Task: estimate the r2SCAN+rVV10 result for tetragonal (P42/nmc) HfO2 with Y on 6.25% of the cation sites, Ti on 3.12% of the cation sites and compensating vacancies on 1.56% of the O sites (stress-free, one quasi-random Hf29Y2TiO63 cell).
Answer: volume per cation 33.08 Å3

Q: What does r2SCAN+rVV10 give for AlN, layered hexagonal, buckling suppressed by constraint, Lu dopant on 8.33% of cation sites (ε_xx = ε_yy = -1% referred to the wurtzite phase's (0001) plane, one SQS realization, Al₄₄Lu₄N₄₈)?
A: The volume per cation is 19.18 Å3, the axial ratio c/a is 1.451 and the average biaxial film stress σ_f (compressive negative) is -39.2 GPa.

Q: What does r2SCAN+rVV10 give for polar orthorhombic (Pca21) Hf0.5Zr0.5O2 ((111) film at -2% biaxial strain, one quasi-random Hf16Zr16O64 cell)?
A: The volume per cation is 32.72 Å3, the mean anion polar displacement (fluorite reference) is 0.300 angstrom and the average biaxial film stress σ_f (compressive negative) is -8.8 GPa.

Task: estimate the r2SCAN+rVV10 result for Ni-doped polar orthorhombic Hf₀.₅Zr₀.₅O₂ (Pca2₁) with Ni on 9.38% of cation sites and charge-compensating vacancies on 4.69% of O sites (cell and ions relaxed to zero stress, single Zr₁₅Hf₁₄Ni₃O₆₁ SQS cell).
Answer: volume per cation 33.21 Å3, mean anion polar displacement (fluorite reference) 0.237 angstrom and total magnetic moment of the cell (spin only, ferromagnetic initialization) 6 Bohr magnetons

Q: What does r2SCAN+rVV10 give for polar orthorhombic (Pca21) HfO₂ with Gd on 6.25% of the cation sites and Ta on 6.25% of the cation sites (zero stress, one Hf₂₈Gd₂Ta₂O₆₄ SQS supercell, coherent switching, oxygen moving across the cation planes, Pbcm pathway) (remark: 4f levels left out)?
A: The V_TS per cation is 32.65 Å3 and the computed energy gap (at the transition state) is 4.2 eV.

Q: What does r2SCAN+rVV10 give for cadmium-doped ZnO, rocksalt phase, doping level 33.3% of cation sites (cell and ions relaxed to zero stress, single Zn₃₂Cd₁₆O₄₈ SQS cell)?
A: The volume per cation is 21.55 Å3.

Task: estimate the r2SCAN+rVV10 result for antipolar o-Hf₀.₅Zr₀.₅O₂ (Pbca) with 12.5% Ga cation substitution compensated by 3.12% vacancies on the O sublattice (cell and ions relaxed to zero stress, single Hf₁₄Zr₁₄Ga₄O₆₂ SQS cell).
Answer: volume per cation 32.76 Å3

Task: estimate the r2SCAN+rVV10 result for tetragonal (P42/nmc) HfO2 (clamped to the polar phase's (001) plane at -3% biaxial strain, in its own lowest orientation).
Answer: volume per cation 32.26 Å3 and average biaxial film stress σ_f (compressive negative) -9.7 GPa

Task: estimate the r2SCAN+rVV10 result for Gd,Ce-codoped t-Hf₀.₅Zr₀.₅O₂ (P42/nmc) with 6.25% Gd and 3.12% Ce on the cation sublattice and 1.56% of O sites vacant for charge compensation (cell and ions relaxed to zero stress, single Zr₁₅Hf₁₄Gd₂CeO₆₃ SQS cell).
Answer: volume per cation 33.81 Å3

Q: What does r2SCAN+rVV10 give for rock salt Al0.75Sc0.25N with Lu on 12.5% of the cation sites (stress-free, one quasi-random Al30Sc12Lu6N48 cell)?
A: The volume per cation is 19.54 Å3.

Task: estimate the r2SCAN+rVV10 result for nitrogen-deficient layered hexagonal GaN (no buckling allowed) with Zn at a cation fraction of 12.5% compensated by vacancies at 4.17% of the nitrogen positions (cell and ions relaxed to zero stress, single Ga₄₂Zn₆N₄₆ SQS cell).
Answer: volume per cation 22.32 Å3 and axial ratio c/a 1.393

Q: What does r2SCAN+rVV10 give for wurtzite AlN alloyed with B at 16.7% of the cation sites ((0001) film, equibiaxial strain -1%, one SQS realization, cell contents Al₄₀B₈N₄₈)?
A: The volume per cation is 18.83 Å3, the axial ratio c/a is 1.630, the mean wurtzite u value is 0.3791 and the average biaxial film stress σ_f (compressive negative) is -5.4 GPa.

Task: estimate the r2SCAN+rVV10 result for GaN, layered hexagonal, buckling suppressed by constraint, B dopant on 4.17% of cation sites (ε_xx = ε_yy = 0% referred to the wurtzite phase's (0001) plane, one SQS realization, Ga₄₆B₂N₄₈).
Answer: volume per cation 22.13 Å3, axial ratio c/a 1.634 and average biaxial film stress σ_f (compressive negative) -15.9 GPa

Task: estimate the r2SCAN+rVV10 result for Ti-alloyed polar Pca2₁ ZrO₂ with Ti on 6.25% of cation sites ((111) film, equibiaxial strain 0%, one SQS realization, cell contents Zr₃₀Ti₂O₆₄).
Answer: volume per cation 33.59 Å3, mean anion polar displacement (fluorite reference) 0.281 angstrom and average biaxial film stress σ_f (compressive negative) -0.3 GPa

Task: estimate the r2SCAN+rVV10 result for wurtzite GaN with 4.17% Ca and 4.17% Si on the cation sublattice (0 GPa, one Ga₄₄Ca₂Si₂N₄₈ quasirandom supercell, spatially uniform +P to −P switching through P6_3/mmc).
Answer: V_TS per cation 22.29 Å3, c/a at the transition state 1.402 and computed energy gap (at the transition state) 1.8 eV

Task: estimate the r2SCAN+rVV10 result for the planar-constrained layered hexagonal phase of GaN with 8.33% of the cations replaced by Mg and 8.33% of the anions by O (cell and ions relaxed to zero stress, single Ga₄₄Mg₄N₄₄O₄ SQS cell).
Answer: volume per cation 22.19 Å3 and axial ratio c/a 1.398

Q: What does r2SCAN+rVV10 give for AlN in the flat-layer P6_3/mmc-type hexagonal structure (planarity imposed), with Mg on 8.33% and Ta on 4.17% of cation sites (cell and ions relaxed to zero stress, single Al₄₂Mg₄Ta₂N₄₈ SQS cell)?
A: The volume per cation is 19.98 Å3 and the axial ratio c/a is 1.253.

Q: What does r2SCAN+rVV10 give for wurtzite Al₀.₈₃Sc₀.₁₇N alloyed with Gd at 4.17% of the cation sites (cell relaxed to zero stress, single Al₃₈Sc₈Gd₂N₄₈ SQS, lowest-energy polarization inversion path found with no imposed uniformity, 48 f.u.) (remark: 4f levels left out)?
A: The V_TS per cation is 22.85 Å3, the c/a at the transition state is 1.581 and the computed energy gap (at the transition state) is 3.6 eV.

Task: estimate the r2SCAN+rVV10 result for wurtzite ZnO with 16.7% Na and 16.7% Al on the cation sublattice (cell and ions relaxed to zero stress, single Zn₃₂Na₈Al₈O₄₈ SQS cell).
Answer: volume per cation 23.73 Å3, axial ratio c/a 1.589 and mean wurtzite u value 0.3830

Task: estimate the r2SCAN+rVV10 result for Te-alloyed polar Pca2₁ ZrO₂ with Te on 6.25% of cation sites (cell relaxed to zero stress, single Zr₃₀Te₂O₆₄ SQS, lowest-energy polarization inversion path found with no imposed uniformity, 32 f.u.).
Answer: V_TS per cation 34.04 Å3 and computed energy gap (at the transition state) 3.6 eV

Q: What does r2SCAN+rVV10 give for tetragonal (P42/nmc) ZrO2 with Gd on 12.5% of the cation sites and compensating vacancies on 3.12% of the O sites (clamped to the polar phase's (111) plane at +2% biaxial strain, in its own lowest orientation, one quasi-random Zr28Gd4O62 cell) (remark: the tetragonal cell is distorted, and is tetragonal only on average)?
A: The volume per cation is 35.02 Å3 and the average biaxial film stress σ_f (compressive negative) is 5.1 GPa.

Task: estimate the r2SCAN+rVV10 result for polar o-phase ZrO₂ with Si replacing 12.5% of the cations plane by plane, in adjacent cation planes normal to its a axis (Zr₂₈Si₄O₆₄ cell at its equilibrium lattice parameters).
Answer: volume per cation 33.02 Å3 and mean anion polar displacement (fluorite reference) 0.185 angstrom

Q: What does r2SCAN+rVV10 give for wurtzite Al₀.₆₇Sc₀.₃₃N with 4.17% Ca and 4.17% Ti on the cation sublattice (cell and ions relaxed to zero stress, single Al₂₈Sc₁₆Ti₂Ca₂N₄₈ SQS cell)?
A: The volume per cation is 23.64 Å3, the axial ratio c/a is 1.515 and the mean wurtzite u value is 0.3980.

Task: estimate the r2SCAN+rVV10 result for Ba-doped polar orthorhombic HfO₂ (Pca2₁) with Ba on 3.12% of cation sites and charge-compensating vacancies on 1.56% of O sites ((001)-oriented film at -1% epitaxial strain, biaxial, one Hf₃₁BaO₆₃ special quasirandom structure, uniform switching in which polar layers become spacers and vice versa).
Answer: V_TS per cation 33.04 Å3 and computed energy gap (at the transition state) 4.7 eV

Q: What does r2SCAN+rVV10 give for Zn+Ta co-substituted rocksalt GaN (cation-site fractions: 4.17% Zn, 2.08% Ta) (cell and ions relaxed to zero stress, single Ga₄₅Zn₂TaN₄₈ SQS cell)?
A: The volume per cation is 18.82 Å3.

Q: What does r2SCAN+rVV10 give for tetragonal (P42/nmc) Hf0.5Zr0.5O2 with La on 12.5% of the cation sites and Ta on 12.5% of the cation sites (stress-free, one quasi-random Hf12Zr12La4Ta4O64 cell) (remark: the tetragonal cell is distorted, and is tetragonal only on average)?
A: The volume per cation is 34.74 Å3.

Q: What does r2SCAN+rVV10 give for tetragonal (P42/nmc) Hf0.5Zr0.5O2 with uncompensated vacancies on 4.69% of the O sites (stress-free, one quasi-random Hf16Zr16O61 cell)?
A: The volume per cation is 33.05 Å3.

Q: What does r2SCAN+rVV10 give for tetragonal (P42/nmc) Hf0.5Zr0.5O2 with Tm on 18.8% of the cation sites and compensating vacancies on 4.69% of the O sites (stress-free, one quasi-random Hf13Zr13Tm6O61 cell) (remark: nearer to cubic than to tetragonal)?
A: The volume per cation is 33.52 Å3.

Q: What does r2SCAN+rVV10 give for zinc blende ZnO with uncompensated vacancies on 6.25% of the O sites (stress-free, Zn48O45 cell)?
A: The volume per cation is 22.70 Å3.

Q: What does r2SCAN+rVV10 give for orthorhombic Pca2_1 HfO₂ doped with Sn on 6.25% of the cation sites, with uncompensated vacancies on 3.12% of the O sites (zero external stress, single Hf₃₀Sn₂O₆₂ SQS cell, concerted ferroelectric switching via tetragonal geometry) (remark: the tetragonal structure is distorted)?
A: The V_TS per cation is 33.47 Å3 and the computed energy gap (at the transition state) is 3.2 eV.

Task: estimate the r2SCAN+rVV10 result for wurtzite Ga₀.₇₅Sc₀.₂₅N alloyed with Gd at 8.33% of the cation sites (cell and ions relaxed to zero stress, single Ga₃₂Sc₁₂Gd₄N₄₈ SQS cell).
Answer: volume per cation 25.02 Å3, axial ratio c/a 1.566 and mean wurtzite u value 0.3882

Task: estimate the r2SCAN+rVV10 result for wurtzite AlN with 16.7% Ca and 8.33% V on the cation sublattice (cell relaxed to zero stress, single Al₃₆Ca₈V₄N₄₈ SQS, lowest-energy polarization inversion path found with no imposed uniformity, 48 f.u.).
Answer: V_TS per cation 23.18 Å3, c/a at the transition state 1.583 and computed energy gap (at the transition state) 0.8 eV